DFT results

diamond cubic Si (space group Fd-3m), N on Si's site next to interstitial N, charge 0, C2 symmetry, local vibrational mode: the highest of 4, shared by the defect's N and N by PBEsol at r2SCAN's lattice => ω_harm (64-site cell, 1 k-point) 780 cm⁻¹
α-cristobalite SiO2(101) with a single-silanol density of 4.9 nm⁻², band of the bend of OH bonded to Si (the 3rd highest in wavenumber of 3 such; one mode per cell) at the reacting site after the step O-H* + SiMe2(NMe2)2 → O-SiMe(NMe2)2* + CH4, 1.6 nm² cell by rev-vdW-DF2 (remark: such values missed their lab check in r2SCAN+rVV10; the product may have lower forms; less sure, as it couples to atoms that were held) => harmonic vibrational wavenumber ν̃ 902 cm⁻¹